Y2Te5O13 (space group P-1), interstitial H by the study of a defect in HSE06 (with r2SCAN+rVV10's lattice and size correction) => HSE06 defect acceptor level above the VBM 3.07 eV, deepest defect energy level above the VBM or below the CBM, whichever is closer (DFT-HSE06) 1.21 eV, EC − ED of interstitial hydrogen (HSE06) 1.21 eV, formation energy of interstitial H⁺ at the valence band maximum (HSE06, relative to H₂ gas) -1.88 eV
rhombohedral perovskite Br₃CsGe(112̄0), against: TiO2 by band alignment (HSE06, as a correction to r2SCAN+rVV10) (remark: about 0.3 eV less on a face of like energy) => VBO relative to rutile TiO₂ (HSE06, positive for a VBM below that of the rutile) -3.27 eV, lowest energy barrier for charge injection from rutile-phase TiO₂ with the HSE06 hybrid functional -3.27 eV
K₇LiO₁₂Pb₈(31̄2̄1) (space group R3) by DFT-r2SCAN (remark: may be polar) => surface energy 0.5 J/m^2
Mo₂Si₆V(301) (space group Immm) by DFT-r2SCAN => surface energy 2.3 J/m^2
Hf₂N₈Sr₃Ta₂ (space group C2/m) by DFT-r2SCAN => modulus of rigidity 117 GPa, tensile modulus 285 GPa
B₂Br₄CdDy₃FH₈O₂ (space group Pm) by DFT-HSE06 (remark: 4f levels left out) => calculated band gap Eg 4.6 eV
Ba₅Ge₃O (space group P4/ncc) by r2SCAN+rVV10 => bulk modulus K 26 GPa
Al₂₂GdO₃₄ (space group P1̄), neutral missing O atom by DFT-r2SCAN => net magnetic moment of the vacancy supercell relative to the pristine supercell 0.00 μB
AgCu₂S₂TaTe₂ (space group Cmm2) by DFT-r2SCAN => magnetic moment per atom 0.0 μB per atom
AcH₂KN₂ (space group Cm) by DFT-r2SCAN => density ρ 5.15 g/cm3, decomposition energy ΔEd (compound minus competing phases) -25 meV per atom, crystal binding energy relative to isolated atoms 3.84 eV atom⁻¹
O₇S₂Si₄ (space group C2) by DFT-HSE06 => calculated Eg (direct) 3.31 eV
Al₂C₂Sr (space group P3̄m1) by r2SCANh => average volume per atom 14 Å³/atom
Ga₃InTe₄(302̄) (space group Pm) by r2SCAN+rVV10 (remark: may be polar) => surface energy 0.2 J/m^2
Al₁₇H₃P₁₈ (space group R3m) by DFT-r2SCAN => bulk modulus K 80 GPa
Sc2Te (space group P4/nmm) by DFT-r2SCAN (remark: the magnetic order is undecided) => largest atom-resolved magnetic moment 0.47 μB, μ_0M_s 0.00 T, absolute DOS spin polarization at EF 0.00 %, magnetic energy difference ΔE = E_other − EFM (lowest-energy other order) -4 meV per magnetic atom
N₅YZr₃ (space group Cm) by DFT-r2SCAN => average volume per atom 14 Å³/atom